We ran LAK with a full core hole on r²SCAN geometries on an O atom (neighbours Ga at 1.84 Å (which has 4 O), Zn at 1.98 Å (4 O), Zn at 1.99 Å (4 O), In at 2.28 Å (6 O)) in low-density amorphous InGaZnO4 (5.53 g/cm³) (defect-free, melt-quenched sample 8, broadened by 1 eV, energy scale aligned to the experimental peak of ZnO) (remark: not checked against measurements; a learned potential made the glass) and found that its O K-edge XAS peak cross-section (1st of 3 peaks) is 1.11 Mb, its maximum cross-section σ_max of O K-edge absorption peak 2 of 3 is 1.00 Mb and its O K-edge XANES peak cross-section (peak 3 of 3) is 0.35 Mb.
We ran LAK with a full core hole on r²SCAN geometries on an O atom (neighbours Ga at 1.83 Å (which has 4 O), Ga at 1.86 Å (3 O), In at 2.21 Å (6 O); 2.3 Å from the defect) at an O vacancy (charge 0; the missing O was bonded to 3 Ga; nearest metals Ga at 1.6 Å, Ga at 1.7 Å, Ga at 2.4 Å, Ga at 2.8 Å and Ga at 3.2 Å) in a-InGaZnO (In:Ga:Zn = 1:4:1) (spectral broadening 1 eV, measured ZnO peak used as the energy calibration standard) (remark: not checked against measurements; a learned potential made the glass) and found that its O K-edge XAS peak cross-section (1st of 4 peaks) is 1.03 Mb, its maximum cross-section σ_max of O K-edge absorption peak 2 of 4 is 0.61 Mb, its O K-edge XANES peak cross-section (peak 3 of 4) is 0.44 Mb and its photoabsorption cross-section σ at O K-edge peak 4 of 4 is 0.37 Mb.
We ran r²SCAN with half a core hole on an O atom (neighbours Ga at 1.88 Å (which has 5 O), Zn at 2.04 Å (4 O), In at 2.18 Å (4 O), In at 2.25 Å (6 O); 2.43 Å from the defect) at an O vacancy (charge +2; the missing O was bonded to 2 In and 1 Zn; nearest metals In at 1.7 Å, In at 2.4 Å, Zn at 2.8 Å, Ga at 3.1 Å and Zn at 3.5 Å) in a-InGaZnO (In:Ga:Zn = 2:1:2) (spectral broadening 1 eV, measured ZnO peak used as the energy calibration standard) (remark: not checked against measurements; a learned potential made the glass) and found that its O K-edge XAS peak cross-section (1st of 2 peaks) is 1.18 Mb and its maximum cross-section σ_max of O K-edge absorption peak 2 of 2 is 1.38 Mb.
We ran r²SCAN with a full core hole on an O atom (neighbours In at 2.13 Å (which has 6 O), In at 2.16 Å (6 O), In at 2.28 Å (6 O), In at 2.30 Å (6 O)) in a-InGaZnO (In:Ga:Zn = 10:1:1) (defect-free, melt-quenched sample 6, broadened by 1 eV, energy scale aligned to the experimental peak of ZnO) (remark: not checked against measurements; a learned potential made the glass) and found that its O K-edge XAS peak cross-section (1st of 3 peaks) is 1.03 Mb, its maximum cross-section σ_max of O K-edge absorption peak 2 of 3 is 0.75 Mb and its O K-edge XANES peak cross-section (peak 3 of 3) is 0.75 Mb.
We ran r²SCAN with half a core hole on the mean spectrum of 8 random O atoms in a-InZnO (In:Zn = 2:1) (defect-free, melt-quenched sample 6, broadened by 1 eV, energy scale aligned to the experimental peak of ZnO) (remark: not checked against measurements; a learned potential made the glass) and found that its O K-edge XAS peak cross-section (1st of 2 peaks) is 0.99 Mb and its maximum cross-section σ_max of O K-edge absorption peak 2 of 2 is 0.91 Mb.
We ran r²SCAN with a full core hole on an O atom (neighbours Ga at 1.84 Å (which has 3 O), Zn at 1.86 Å (3 O), Zn at 1.93 Å (4 O); 2.34 Å from the defect) at an O vacancy (charge 0; the missing O was bonded to 2 Ga and 1 Zn; nearest metals Ga at 1.5 Å, Ga at 1.6 Å, Zn at 2.4 Å, Zn at 3.1 Å and Ga at 3.2 Å) in a-GaZnO (Ga:Zn = 2:1) (spectral broadening 1 eV, measured ZnO peak used as the energy calibration standard) (remark: not checked against measurements; a learned potential made the glass) and found that its O K-edge XAS peak cross-section (1st of 4 peaks) is 0.82 Mb, its maximum cross-section σ_max of O K-edge absorption peak 2 of 4 is 0.88 Mb, its O K-edge XANES peak cross-section (peak 3 of 4) is 0.91 Mb and its photoabsorption cross-section σ at O K-edge peak 4 of 4 is 0.53 Mb.
When an O atom (neighbours Ga at 1.82 Å (which has 4 O), Ga at 1.83 Å (4 O), In at 2.11 Å (6 O)) in a-InGaZnO (In:Ga:Zn = 3:2:1) (defect-free, melt-quenched sample 4, broadened by 1 eV, energy scale aligned to the experimental peak of ZnO) is calculated with r²SCAN with half a core hole (remark: not checked against measurements; a learned potential made the glass), the O K-edge XAS peak cross-section (1st of 4 peaks) is 0.59 Mb, the maximum cross-section σ_max of O K-edge absorption peak 2 of 4 is 1.42 Mb, the O K-edge XANES peak cross-section (peak 3 of 4) is 0.94 Mb and the photoabsorption cross-section σ at O K-edge peak 4 of 4 is 0.42 Mb.
When an O atom (neighbours In at 2.03 Å (which has 4 O), In at 2.23 Å (5 O), In at 2.30 Å (6 O), In at 2.32 Å (6 O)) in a-InZnO (In:Zn = 1:1) (defect-free, melt-quenched sample 6, broadened by 1 eV, energy scale aligned to the experimental peak of ZnO) is calculated with r²SCAN with half a core hole (remark: not checked against measurements; a learned potential made the glass), the O K-edge XAS peak cross-section (1st of 5 peaks) is 0.74 Mb, the maximum cross-section σ_max of O K-edge absorption peak 2 of 5 is 0.77 Mb, the O K-edge XANES peak cross-section (peak 3 of 5) is 0.88 Mb, the photoabsorption cross-section σ at O K-edge peak 4 of 5 is 0.71 Mb and the photoabsorption cross-section σ at O K-edge peak 5 of 5 is 0.44 Mb.
We ran r²SCAN with half a core hole on an O atom (neighbours Ga at 1.87 Å (which has 4 O), Ga at 1.97 Å (4 O), In at 2.27 Å (5 O), In at 2.47 Å (6 O); 1.48 Å from the defect) at an O vacancy (charge +2; the missing O was bonded to 3 Ga; nearest metals Ga at 1.6 Å, Ga at 2.0 Å, Ga at 2.1 Å, In at 2.9 Å and Ga at 3.6 Å) in amorphous In-Ga oxide (In:Ga = 1:5) (1 eV broadening, energy scale calibrated to ZnO's measured peak) (remark: not checked against measurements; a learned potential made the glass) and found that its O K-edge XAS peak cross-section (1st of 2 peaks) is 1.59 Mb and its maximum cross-section σ_max of O K-edge absorption peak 2 of 2 is 0.71 Mb.
We ran LAK with a full core hole on r²SCAN geometries on an O atom (neighbours Ga at 1.85 Å (which has 4 O), In at 2.09 Å (5 O), In at 2.14 Å (5 O)) in a-InGaZnO (In:Ga:Zn = 2:3:1) (defect-free, melt-quenched sample 7, broadened by 1 eV, energy scale aligned to the experimental peak of ZnO) (remark: not checked against measurements; a learned potential made the glass) and found that its O K-edge XAS peak cross-section (1st of 5 peaks) is 0.90 Mb, its maximum cross-section σ_max of O K-edge absorption peak 2 of 5 is 0.67 Mb, its O K-edge XANES peak cross-section (peak 3 of 5) is 0.73 Mb, its photoabsorption cross-section σ at O K-edge peak 4 of 5 is 0.43 Mb and its photoabsorption cross-section σ at O K-edge peak 5 of 5 is 0.39 Mb.
When an O atom (neighbours Zn at 1.96 Å (which has 5 O), In at 2.10 Å (6 O), In at 2.22 Å (6 O)) in a-InGaZnO (In:Ga:Zn = 3:1:2) (defect-free, melt-quenched sample 6, broadened by 1 eV, energy scale aligned to the experimental peak of ZnO) is calculated with r²SCAN with half a core hole (remark: not checked against measurements; a learned potential made the glass), the O K-edge XAS peak cross-section (1st of 4 peaks) is 0.96 Mb, the maximum cross-section σ_max of O K-edge absorption peak 2 of 4 is 0.70 Mb, the O K-edge XANES peak cross-section (peak 3 of 4) is 0.80 Mb and the photoabsorption cross-section σ at O K-edge peak 4 of 4 is 0.45 Mb.
We ran r²SCAN with a full core hole on an O atom (neighbours Ga at 1.84 Å (which has 4 O), Ga at 1.85 Å (4 O), Ga at 2.01 Å (5 O)) in a-GaZnO (Ga:Zn = 1:1) (defect-free, melt-quenched sample 4, broadened by 1 eV, energy scale aligned to the experimental peak of ZnO) (remark: not checked against measurements; a learned potential made the glass) and found that its O K-edge XAS peak cross-section (1st of 2 peaks) is 1.42 Mb and its maximum cross-section σ_max of O K-edge absorption peak 2 of 2 is 0.86 Mb.